DFT results

Calculations on a neutral As monovacancy (V_As) (next to 1 Al and 3 B) in AlBAs2 (R3m) (pure-element reservoirs, 28-atom supercell) with MS2 (remark: doubtful: it includes the strain energy of another functional's geometry) yield a formation energy E_f of 4.23 eV.